SevenNet-0 (machine-learned potential) predicts that the (001) surface of BaLa2SnO6 (barium lanthanum tin oxide) [P2_1/c] (4.4 Å film) has a surface energy of 1.12 J/m².
HSE12 gives a freestanding sheet of TaS2H [R3m] (1 layer) an electron affinity of 3.73 eV.
r²SCAN gives Ir2CuZn3 intermetallic [P2/m] a calculated band gap of 0.00 eV.
r²SCAN gives a V_{Fr}^{×} center in FrCuCl3 (francium copper chloride) [C2/c] (30-atom cell, from the pure elements) a defect formation energy of 5.15 eV.
r2SCAN+SOC gives a Mg_{In}^{×} center (4-fold site) in MgSnIn4Se8 (magnesium tin indium selenide) [R3m] (28-atom cell, from the pure elements) (remark: doubtful: it includes the strain energy of another functional's geometry) a defect formation energy of -1.71 eV.
GGA-PBEsol predicts that a neutral Cs vacancy (next to 4 As and 8 Cs) in Cs3As [P63cm] (24-atom cell) has a density of states within about 0.4 eV of the Fermi level of 1.010 states/eV per atom.
GGA-PBEsol predicts that Nb4Rh5As5 (niobium rhodium arsenide) [C2] has a calculated widest gap near the Fermi level of 0.758 eV and a calculated gap between filled and empty levels of 0.758 eV.
HSE gives Ge substituting for Ga in GaAl4As2Sb3 [I-4m2] (1 in 5) a calculated widest gap near the Fermi level of 1.078 eV and a calculated gap between filled and empty levels of 0.000 eV.
HLE16 gives Ir4As4TeSe3 [R3] a mean electron mass of 0.34 electron masses.
DFT-LDA gives the (110) surface of YSc4 [I4/m] (15.5 Å film) a work function of 3.22 eV.
EAM (force field) predicts that FeAu4 [I4/mmm] has an elastic constant C44 of 51.53 GPa, a Poisson's ratio (Hill average) of 0.400, a longitudinal speed of sound in a polycrystal of 3.457 km/s, a transverse speed of sound in a polycrystal of 1.414 km/s and an elastic Debye temperature of 190.1 K.
vdW-DF-cx gives a ScBN2(11-20) slab [P3m1] (4.6 Å film) an ionization potential of 3.09 eV.
HSE predicts that a neutral Sc vacancy (4-fold site) in YSc4CuS8 [R3m] (28-atom cell, from the pure elements) (remark: doubtful: it includes the strain energy of another functional's geometry) has a defect formation energy of 8.89 eV.
PET-OMat-S (machine-learned potential) predicts that MnFeSi [P-62m] has an elastic constant C44 of 104.8 GPa, a Poisson's ratio (Hill average) of 0.261, a longitudinal speed of sound in a polycrystal of 5.880 km/s, a transverse speed of sound in a polycrystal of 3.342 km/s and an elastic Debye temperature of 482.5 K.
r2SCAN+SOC gives a Li_{Al} center (site 1 of 2) in D022 TaAl3 [I4/mmm] (1 in 27) a substitution energy of 0.77 eV.
r²SCAN gives PtNi5GeSi5 [Pm] a density of states within about 0.4 eV of the Fermi level of 0.266 states/eV per atom.
EV93 gives TiCr2O6 (titanium chromium oxide) [P-31m] a net moment of 0.44 μB per atom.
SevenNet-l3i5 (machine-learned potential) gives YSc4Ir5 intermetallic [P4/mmm] a lowest optical phonon at the zone centre (negative if imaginary) of 42.26 cm⁻¹.
r²SCAN gives a NiO2F(110) slab [C222_1] (7.9 Å film) a net moment of 0.24 μB per atom.
HSE predicts that a Cu_{Ni}^{×} center in LaNiCu2 intermetallic [R3m] (32-atom cell) has a density of states within about 0.4 eV of the Fermi level of 0.429 states/eV per atom.
HSE gives BaCu4P2 (barium copper phosphide) [R-3m] a density of states within about 0.4 eV of the Fermi level of 0.129 states/eV per atom.
r2SCAN+SOC predicts that Ba3MgY3Se8 (barium magnesium yttrium selenide) [R-3m] has a density of states within about 0.4 eV of the Fermi level of 0.215 states/eV per atom.
PET-OMAD-S (machine-learned potential) gives a V_{Ta}^{×} center in Ta6GaSb (tantalum gallium antimonide) [Pm-3] (32-atom cell, from the pure elements) a defect formation energy of 2.29 eV.
TASK gives InGa6As7 (indium gallium arsenide) [R3m] a calculated widest gap near the Fermi level of 1.067 eV and a calculated gap between filled and empty levels of 1.067 eV.
r²SCAN predicts that a Rb2MgClBr3(100) slab [Immm] (5.0 Å film) has an ionization potential of 6.07 eV.
r²SCAN gives Au substituting for Mg in MgZn2WN4 [I-42m] (1 in 5) a calculated widest gap near the Fermi level of 1.588 eV and a calculated gap between filled and empty levels of 0.334 eV.
GGA-PBEsol gives a V_{Si}^{×} center in Ti3Ta3C4Si2 [P-3m1] (48-atom cell) a density of states within about 0.4 eV of the Fermi level of 0.356 states/eV per atom.
r²SCAN predicts that TbTl3 [Pm-3m] (remark: not the ground state) has an energy of formation of -0.17 eV per atom. When TbTl3 (Pm-3m) is measured, the formation enthalpy is -34.08 kcal/mol, or -0.3695 eV/atom (AuCu3 type, 298 K, DTA).
GGA-PBEsol gives a neutral Ca-on-As antisite in Ca3AsP2 [P-62m] (36-atom cell) (remark: doubtful: the cell isn't fully relaxed) a net spin moment of the cell of 0.000 μB and a largest spin moment on one atom of 0.000 μB.
r²SCAN predicts that a Ga_{Pt} center (4-fold site) in La2IrPt3Si4 (lanthanum iridium platinum silicide) [P-4m2] (1 in 12) has a lattice constant a of 4.254 Å, a lattice constant c of 9.993 Å, a mean distance from the doped site to its 4 nearest neighbours of 2.498 Å and a change in volume per atom of 0.451 %.
r²SCAN gives the (010) surface of Tl2Cu2HfSe4 (thallium copper hafnium selenide) [C2/m] (7.7 Å film) an ionization potential of 5.16 eV.
r2SCAN+D4 predicts that a freestanding sheet of SrH2S2 [P-3m1] (1 layer) has a hole mass (harmonic mean over directions) of 0.878 m_e.